When Sn2ZnCa8 (space group C2/m) is calculated with r2SCAN, the main component V_zz of the EFG tensor at Zn is 1.23 ×10²¹ V/m², the EFG asymmetry parameter η at the Zn site is 0.91, the magnitude of the Zn quadrupole coupling constant is 3.63 MHz, the highest NQR transition frequency for Zn is 0.976 MHz, the main component V_zz of the EFG tensor at Sn is 5.25 ×10²¹ V/m² and the EFG asymmetry parameter η at the Sn site is 0.87.
When Bi6PtNi2 (space group P-31m) is calculated with r2SCAN+rVV10, the main component V_zz of the EFG tensor at Pt is -4.63 ×10²¹ V/m² and the EFG asymmetry parameter η at the Pt site is 0.00.
When Ir2Eu3H12 (space group P-3m1) is calculated with r2SCAN, the main component V_zz of the EFG tensor at Ir is 0.34 ×10²¹ V/m², the EFG asymmetry parameter η at the Ir site is 0.00, the magnitude of the Ir quadrupole coupling constant is 6.67 MHz and the highest NQR transition frequency for Ir is 3.33 MHz.
When AuTi2C (space group Cmcm) is calculated with r2SCAN, the main component V_zz of the EFG tensor at Au is 18.9 ×10²¹ V/m², the EFG asymmetry parameter η at the Au site is 0.02, the magnitude of the Au quadrupole coupling constant is 249 MHz and the highest NQR transition frequency for Au is 125 MHz.
We ran r2SCAN on Al2PtPd9 (space group P4/mmm) and found that its main component V_zz of the EFG tensor at Pt is -6.32 ×10²¹ V/m² and its EFG asymmetry parameter η at the Pt site is 0.00.
When AgBa8Ge2 (space group C2/m) is calculated with r2SCAN, the main component V_zz of the EFG tensor at Ag is 10.1 ×10²¹ V/m², the EFG asymmetry parameter η at the Ag site is 0.42, the main component V_zz of the EFG tensor at Ge is 2.09 ×10²¹ V/m², the EFG asymmetry parameter η at the Ge site is 0.02, the magnitude of the Ge quadrupole coupling constant is 9.91 MHz and the highest NQR transition frequency for Ge is 1.65 MHz.
We ran r2SCAN+rVV10 on ordered Rb1.5Na0.5AuSb (space group Pm) and found that its main component V_zz of the EFG tensor at Au is -48.6 ×10²¹ V/m² and its EFG asymmetry parameter η at the Au site is 0.09.
When Fr3AuSn4 (space group Pmmn) is calculated with r2SCAN, the main component V_zz of the EFG tensor at Au is -40.8 ×10²¹ V/m², the EFG asymmetry parameter η at the Au site is 0.10, the magnitude of the Au quadrupole coupling constant is 539 MHz and the highest NQR transition frequency for Au is 270 MHz.
We ran r2SCAN on Ir2Ti2Mg (space group P4/mbm) and found that its main component V_zz of the EFG tensor at Ir is 6.80 ×10²¹ V/m², its EFG asymmetry parameter η at the Ir site is 0.95, its magnitude of the Ir quadrupole coupling constant is 134 MHz and its highest NQR transition frequency for Ir is 76.5 MHz.
We ran r2SCAN on Ga3Au2Ti3 (space group Immm) and found that its main component V_zz of the EFG tensor at Au is 8.73 ×10²¹ V/m², its EFG asymmetry parameter η at the Au site is 0.56, its magnitude of the Au quadrupole coupling constant is 115 MHz and its highest NQR transition frequency for Au is 60.7 MHz.
We ran r2SCAN on PtMg3Y4 (space group P4/mmm) and found that its main component V_zz of the EFG tensor at Pt is -12.7 ×10²¹ V/m² and its EFG asymmetry parameter η at the Pt site is 0.00.
We ran r2SCAN on PtRh3Sr2Sb4 (space group P-4m2) and found that its main component V_zz of the EFG tensor at Pt is 5.43 ×10²¹ V/m² and its EFG asymmetry parameter η at the Pt site is 0.00.
We ran r2SCAN on CuPt2Ca8 (space group Cm) and found that its main component V_zz of the EFG tensor at Pt is -14.2 ×10²¹ V/m² and its EFG asymmetry parameter η at the Pt site is 0.20.
When OsCoRbP2 (space group I-4m2) is calculated with r2SCAN, the main component V_zz of the EFG tensor at Co is -0.68 ×10²¹ V/m².
When CsKIrF6 (space group P312) is calculated with r2SCAN, the main component V_zz of the EFG tensor at Ir is 45.7 ×10²¹ V/m², the EFG asymmetry parameter η at the Ir site is 0.00, the magnitude of the Ir quadrupole coupling constant is 901 MHz and the highest NQR transition frequency for Ir is 450 MHz.
We ran r2SCAN on CePu2PN5 (space group I4/mcm) and found that its main component V_zz of the EFG tensor at P is -1.46 ×10²¹ V/m² and its EFG asymmetry parameter η at the P site is 0.00.
We ran r2SCAN on ordered Hf0.5Ti0.5FeIrAl (space group P-4m2) and found that its main component V_zz of the EFG tensor at Hf is -0.121 ×10²¹ V/m², its magnitude of the Hf quadrupole coupling constant is 9.90 MHz and its highest NQR transition frequency for Hf is 2.12 MHz.
We ran r2SCAN on In5Ir2Hf4 (space group P2/m) and found that its main component V_zz of the EFG tensor at Ir is 30.4 ×10²¹ V/m², its EFG asymmetry parameter η at the Ir site is 0.62, its magnitude of the Ir quadrupole coupling constant is 599 MHz and its highest NQR transition frequency for Ir is 318 MHz.
When Hg2SiF5 (space group Cm) is calculated with r2SCAN+rVV10, the main component V_zz of the EFG tensor at Hg is -28.9 ×10²¹ V/m², the EFG asymmetry parameter η at the Hg site is 0.36, the magnitude of the Hg quadrupole coupling constant is 271 MHz, the highest NQR transition frequency for Hg is 138 MHz, the main component V_zz of the EFG tensor at Si is 0.35 ×10²¹ V/m² and the EFG asymmetry parameter η at the Si site is 0.54.
We ran r2SCAN on AuAgScCa (space group P4mm) and found that its main component V_zz of the EFG tensor at Au is -8.48 ×10²¹ V/m² and its EFG asymmetry parameter η at the Au site is 0.00.
We ran r2SCAN on AuTa2Ti (space group P4mm) and found that its main component V_zz of the EFG tensor at Au is -22.0 ×10²¹ V/m² and its EFG asymmetry parameter η at the Au site is 0.00.
When AuTiHfN (space group Cmcm) is calculated with r2SCAN, the main component V_zz of the EFG tensor at Hf is -14.4 ×10²¹ V/m², the EFG asymmetry parameter η at the Hf site is 0.57, the magnitude of the Hf quadrupole coupling constant is 1176 MHz and the highest NQR transition frequency for Hf is 244 MHz.
When ordered Li2AuIn0.5Al0.5 (space group P-4m2) is calculated with r2SCAN, the main component V_zz of the EFG tensor at Au is 3.64 ×10²¹ V/m², the EFG asymmetry parameter η at the Au site is 0.78, the magnitude of the Au quadrupole coupling constant is 48.1 MHz and the highest NQR transition frequency for Au is 26.4 MHz.
We ran r2SCAN on Pt2Ag6Au (space group C2/m) and found that its main component V_zz of the EFG tensor at Pt is 3.35 ×10²¹ V/m², its EFG asymmetry parameter η at the Pt site is 0.06, its main component V_zz of the EFG tensor at Au is 12.7 ×10²¹ V/m², its EFG asymmetry parameter η at the Au site is 0.04, its magnitude of the Au quadrupole coupling constant is 168 MHz and its highest NQR transition frequency for Au is 83.8 MHz.